Simulation summary

amorphous In-Ga-Zn-O (In:Ga:Zn = 1:4:1), O atom (bonded to 1 In and 2 Ga; to 3 Ga without the defect; 2.56 Å from the defect) at interstitial H (charge -1; as H on metal; nearest metals Ga at 1.7 Å, Zn at 1.9 Å, Ga at 2.5 Å, Ga at 2.6 Å and Ga at 3.2 Å) by HSE06 on r2SCAN geometries (remark: such values missed their lab check; a learned potential made the glass; usually not the lowest form at this charge) → quadrupole coupling C_Q of ¹⁷O 5.44 MHz
amorphous In-Zn mixed oxide with a molar In-to-Zn ratio of 1:3, O atom (bonded to 2 In and 2 Zn at 2.01 to 2.28 Å), non-defective cell, melt-quench realization 5 by r2SCAN meta-GGA (remark: such values missed their lab check; a learned potential made the glass) → quadrupole coupling C_Q of ¹⁷O -1.56 MHz, field-gradient asymmetry η 0.80
amorphous Ga-Zn mixed oxide with a molar Ga-to-Zn ratio of 1:1, O atom (bonded to 2 Ga and 1 Zn at 1.85 to 2.11 Å), non-defective cell, melt-quench realization 6 by r2SCAN meta-GGA (remark: such values missed their lab check; a learned potential made the glass) → quadrupole coupling C_Q of ¹⁷O 5.03 MHz, field-gradient asymmetry η 0.47
amorphous Ga-Zn mixed oxide with a molar Ga-to-Zn ratio of 1:2, O atom (bonded to 1 Ga and 3 Zn; 3.63 Å from the defect) at an O vacancy (charge +2; the missing O was bonded to 1 Ga and 3 Zn; nearest metals Ga at 2.1 Å, Zn at 2.4 Å, Zn at 2.4 Å, Zn at 2.6 Å and Zn at 3.3 Å) by LAK on r2SCAN geometries (remark: such values missed their lab check; a learned potential made the glass; includes a lasting rearrangement of the glass) → quadrupole coupling C_Q of ¹⁷O -2.70 MHz
amorphous In-Ga-Zn-O (In:Ga:Zn = 1:1:4), O atom (bonded to 4 Zn; 2.78 Å from the defect) at an O vacancy holding one H (charge -1; as H on metal; the missing O was bonded to 1 In, 1 Ga and 2 Zn; nearest metals Ga at 1.9 Å, Zn at 2.1 Å, In at 2.4 Å, Zn at 2.6 Å and In at 3.3 Å) by r2SCAN meta-GGA (remark: such values missed their lab check; a learned potential made the glass; it may ionize in a larger cell; metals trap two of the electrons, and in HSE06 such forms are almost never as stable as charge +1) → quadrupole coupling C_Q of ¹⁷O 2.89 MHz, field-gradient asymmetry η 0.30
amorphous In-Zn mixed oxide with a molar In-to-Zn ratio of 1:5, O atom (neighbours Zn at 1.91 Å (which has 2 O), Zn at 2.00 Å (4 O), Zn at 2.09 Å (4 O), In at 2.24 Å (6 O); 2.84 Å from the defect) at an O vacancy (charge 0; the missing O was bonded to 1 In and 3 Zn; nearest metals Zn at 1.3 Å, Zn at 1.5 Å, Zn at 2.1 Å, In at 2.6 Å and In at 3.4 Å) by LAK on r2SCAN geometries (remark: such values missed their lab check; a learned potential made the glass; includes a lasting rearrangement of the glass) → quadrupole coupling C_Q of ¹⁷O -1.25 MHz, field-gradient asymmetry η 0.47
amorphous In-Ga oxide (In:Ga = 1:2), O atom (bonded to 1 In and 2 Ga; to 2 In and 1 Ga without the defect; 3.91 Å from the defect) at interstitial H (charge -1; as a hydroxyl; nearest metals Ga at 2.3 Å, In at 2.5 Å, In at 2.5 Å, In at 2.8 Å and Ga at 3.1 Å) by LAK on r2SCAN geometries (remark: such values missed their lab check; a learned potential made the glass; metals trap two of the electrons, and in HSE06 such forms are almost never as stable as charge +1; includes a lasting rearrangement of the glass) → quadrupole coupling C_Q of ¹⁷O 3.63 MHz
amorphous In-Ga-Zn-O (In:Ga:Zn = 3:1:1), O atom (bonded to 2 In, 1 Ga and 1 Zn; 3.99 Å from the defect) at interstitial H (charge -1; as H on metal; nearest metals In at 1.8 Å, In at 2.0 Å, Ga at 3.2 Å, Zn at 3.3 Å and Ga at 3.5 Å) by LAK on r2SCAN geometries (remark: such values missed their lab check; a learned potential made the glass; usually not the lowest form at this charge) → quadrupole coupling C_Q of ¹⁷O 2.32 MHz
am-Ga2O3, O atom (bonded to 3 Ga; 2.48 Å from the defect) at an O vacancy (charge +2; the missing O was bonded to 3 Ga; nearest metals Ga at 2.1 Å, Ga at 2.1 Å, Ga at 2.2 Å, Ga at 3.1 Å and Ga at 3.1 Å) by HSE06 on r2SCAN geometries (remark: such values missed their lab check; a learned potential made the glass) → quadrupole coupling C_Q of ¹⁷O 6.01 MHz
amorphous In-Ga-Zn oxide (In:Ga:Zn = 10:1:1), O atom (bonded to 3 In at 2.07 to 2.15 Å), defect-free, quenched sample 5 by HSE06 on r2SCAN geometries (remark: such values missed their lab check; a learned potential made the glass) → quadrupole coupling C_Q of ¹⁷O 5.35 MHz
amorphous Ga-Zn mixed oxide with a molar Ga-to-Zn ratio of 2:1, O atom (bonded to 3 Ga; 2.78 Å from the defect) at interstitial H (charge -1; as H on metal; nearest metals Ga at 1.6 Å, Ga at 2.7 Å, Zn at 2.8 Å, Zn at 3.0 Å and Ga at 3.0 Å) by r2SCAN meta-GGA (remark: such values missed their lab check; a learned potential made the glass; usually not the lowest form at this charge; includes a lasting rearrangement of the glass) → quadrupole coupling C_Q of ¹⁷O 4.22 MHz, field-gradient asymmetry η 0.33
amorphous In-Ga-Zn-O (In:Ga:Zn = 2:3:1), O atom (bonded to 3 Ga; 2.75 Å from the defect) at interstitial H (charge -1; as H on metal; nearest metals Ga at 1.5 Å, Ga at 2.4 Å, Ga at 2.8 Å, Ga at 3.1 Å and Ga at 3.3 Å) by HSE06 on r2SCAN geometries (remark: such values missed their lab check; a learned potential made the glass; usually not the lowest form at this charge; includes a lasting rearrangement of the glass) → quadrupole coupling C_Q of ¹⁷O 4.66 MHz
amorphous In-Ga mixed oxide with a molar In-to-Ga ratio of 1:1, O atom (bonded to 3 In and 1 Ga; 3.21 Å from the defect) at an O vacancy holding one H (charge +1; as H on metal; the missing O was bonded to 3 Ga; nearest metals Ga at 1.7 Å, Ga at 2.0 Å, Ga at 2.3 Å, Ga at 3.3 Å and In at 3.5 Å) by LAK on r2SCAN geometries (remark: such values missed their lab check; a learned potential made the glass) → quadrupole coupling C_Q of ¹⁷O -2.03 MHz
amorphous In-Ga-Zn-O (In:Ga:Zn = 5:1:6), O atom (bonded to 3 In and 1 Zn; 3.38 Å from the defect) at an O vacancy with one H 2.6 Å away (charge -1; as H on metal; the missing O was bonded to 2 In and 2 Zn; the metals nearest to the vacant site are In at 1.6 Å, In at 1.9 Å, Zn at 2.6 Å, Zn at 2.7 Å and Zn at 2.9 Å) by HSE06 on r2SCAN geometries (remark: such values missed their lab check; a learned potential made the glass; it may ionize in a larger cell; metals trap two of the electrons, and in HSE06 such forms are almost never as stable as charge +1) → quadrupole coupling C_Q of ¹⁷O -1.95 MHz
amorphous In-Ga-Zn-O (In:Ga:Zn = 1:1:2), O atom (bonded to 1 Ga and 3 Zn at 1.87 to 2.14 Å), non-defective cell, melt-quench realization 7 by r2SCAN meta-GGA (remark: such values missed their lab check; a learned potential made the glass) → quadrupole coupling C_Q of ¹⁷O -2.21 MHz, field-gradient asymmetry η 0.64
amorphous In-Ga-Zn oxide (In:Ga:Zn = 2:1:3), O atom (bonded to 2 Ga and 2 Zn; 3.03 Å from the defect) at an O vacancy holding one H (charge -1; as H on metal; the missing O was bonded to 2 In and 2 Zn; nearest metals Zn at 1.7 Å, In at 1.8 Å, Zn at 2.0 Å, In at 2.4 Å and In at 3.5 Å) by HSE06 on r2SCAN geometries (remark: such values missed their lab check; a learned potential made the glass; it may ionize in a larger cell; metals trap two of the electrons, and in HSE06 such forms are almost never as stable as charge +1) → quadrupole coupling C_Q of ¹⁷O 4.45 MHz